Simulation summary

[LAK] AgCuS [No. 63], substitutional nickel on the copper site, on 1 of 8 sublattice sites: net spin magnetic moment per cell = 0.998 Bohr magnetons, max. atomic spin moment ms = 0.823 Bohr magnetons
[PBE0] SbSeI [P21/c], neutral Se-on-I antisite, 36-atom cell (remark: doubtful): net spin magnetic moment per cell = 1 Bohr magnetons
[LDA] ordered In₀.₅Ga₀.₅S [No. 186], substitutional cobalt on the indium site, on 1 of 8 sublattice sites: net spin magnetic moment per cell = 2.009 Bohr magnetons, max. atomic spin moment ms = 1.641 Bohr magnetons
[PBEsol] Mg3ZnO4 [Pm-3m], neutral Mg vacancy, 32-atom cell (remark: doubtful: the moment doesn't fit the electron count, so bands are partly filled on this k-mesh): net spin magnetic moment per cell = 0.764 Bohr magnetons, max. atomic spin moment ms = 0.048 Bohr magnetons